Mg4SiGeO8 (I-4) was studied in DFT-PBEsol, where its effective mass of electrons equals 0.38 m0.
Within DFT (r2SCAN), Cs2CaMgBi2 (P-4m2) is found to have an effective mass of electrons of 0.14 m0.
ZnIn3PTe3Se (P1) was studied in DFT (LDA), where its effective mass of electrons equals 0.07 m0.
Be2Zn2TeS3 (Pm) was studied in DFT (r2SCAN), where its effective mass of electrons equals 0.33 m0.
Within DFT (r2SCAN), Li2Ga2S3Se (C2) is found to have an effective mass of electrons of 0.35 m0.
Ba2Sc2O5 (C2/m) was studied in DFT-PBEsol, where its effective mass of electrons equals 0.93 m0.
MgCdZn5Se7 (R3m) was studied in SCAN+rVV10, where its effective mass of electrons equals 0.12 m0.
Within DFT (r2SCAN), Rb2K2OBr2 (I4/mmm) is found to have an effective mass of electrons of 0.40 m0.
Within hybrid DFT (HSE06), In7PAs6 (R3m) is found to have an effective mass of electrons of 0.03 m0.
ZrSn3S4Se4 (P3m1) was studied in rVV10, where its effective mass of electrons equals 0.59 m0.
BeZnS2 (Pmn21) was studied in DFT-PBEsol, where its effective mass of electrons equals 0.39 m0.
Within WC, ScTaN2O (Ima2) is found to have an effective mass of electrons of 0.44 m0.